DFT results

crystal, symmetry, theory, mean hole effective mass mh* [m₀]
diarsenic pentasulfide, #43, "r2SCAN+rVV10, without spin-orbit coupling, averaged at 300 K, over all directions", 1.40
RbKNa2Bi2Si2O7(CO3)2, P2, "r2SCAN+rVV10, without spin-orbit coupling, averaged at 300 K, over all directions", 2.54